Calculated properties

Task: estimate the LDA result for BiNiLa (space group F-43m, cubic) (under +2.4% shear between [001] and [110]).
Answer: energy relative to the unstrained cell 1.256 meV/atom and shear stress 0.703 GPa

Q: What does MACE-MPA-0 (machine-learned potential) give for Al4Pt2Co (space group R-3m, rhombohedral) (biaxially strained by -1.2% in the (0001) plane)?
A: The energy relative to the unstrained cell is 4.082 meV/atom and the mean in-plane stress, positive in tension is -3.693 GPa.

Task: estimate the SevenNet-0 (machine-learned potential) result for BiNiHf (space group F-43m, cubic) (biaxially strained by +1.5% in the (110) plane).
Answer: energy relative to the unstrained cell 2.642 meV/atom and mean in-plane stress, positive in tension 1.369 GPa

Q: What does GGA-PBEsol give for Na2RbSbO4 (space group I-42m, tetragonal) (biaxially strained by +1% in the (001) plane)?
A: The energy relative to the unstrained cell is 0.773 meV/atom and the mean in-plane stress, positive in tension is 0.810 GPa.